DFT results

cubic palladium ditelluride (#205), substitutional chlorine impurity at the tellurium site (ClTe), 1 of 16 replaced; DFT-LDA (remark: doubtful: it includes the strain energy of another functional's geometry); ΔE_sub: 0.1 eV
triclinic Mo6SrPS7 (#1), middle pair; DFT (r2SCAN) (remark: doubtful: the cell, or its vacuum, may be too small for this result); pairwise interaction energy ΔE_int (positive = repulsive): -0.638 eV
orthorhombic V2ZrN4 (#63); PET-OMat-S (machine-learned potential); maximum phonon frequency at Γ (simulation cell): 672.9 cm⁻¹
SnWNbS6, sheet; DFT (r2SCAN); electron work function: 5.9 eV
trigonal Pd2ZrO6(11-20) surface (#162), film thickness 10.2 Å; HISS; electron affinity (EA): 5.8 eV
hexagonal InPd2La3Mg3 (#189); r²SCAN+SOC; DOS within ~0.2 eV of E_F: 0.587 states/eV per atom
orthorhombic Al2BAs3(010) surface (#44), film thickness 22.8 Å; LAK (remark: doubtful: it includes the strain energy of another functional's geometry); γ_surf: 1.1 J/m²
GaAs (P42/mnm), Bi substituting for As, 1 in 16; vdW-DF-C09 (remark: doubtful: it includes the strain energy of another functional's geometry); ΔE_sub: 1.1 eV
tetragonal AgBa8As5 (#82), neutral silver antisite on the arsenic site (AgAs) (site 1 of 2), 28-atom host supercell; DFT (r2SCAN); mean radial shift ⟨Δr⟩ of the defect's first neighbours (negative if inward): 0.139 angstrom; max. displacement of host atoms: 0.182 angstrom
Ag3Al (C2/m), (100) surface, 10.0 Å film; PBEsol+D3(BJ); electron work function: 4.4 eV
monoclinic ZnCd2Te3(100) surface (#5), film thickness 6.7 Å; hybrid DFT (HSE06); calculated VBM–CBM gap: 2.4 eV
tetragonal Be2SeTe(110) surface (#122), film thickness 7.6 Å; DFT (r2SCAN); γ_surf: 0.5 J/m²